monoclinic HfO2 (space group P21/c), S on O's site next to Si on Hf's site, charge +1, spin 1/2, on the O site with 4 Hf at a mean 2.20 Å, about C1 symmetry, nucleus: O with 1 Si at 1.76 Å and 2 Hf at 2.12 to 2.19 Å, 2.62 Å from the atom with the most spin; HSE06 (remark: this charge is never the stable one); isotropic ¹⁷O hyperfine coupling a: -4.23 MHz; axial ¹⁷O hyperfine coupling b (A∥ = a + 2b): -2.46 MHz; quadrupole coupling eQVzz/h of ¹⁷O: -3.74 MHz; field-gradient asymmetry η: 0.28; net spin on the atom (in its Voronoi cell): 0.014 electrons; net s spin on the atom (in its PAW sphere): 0.001 electrons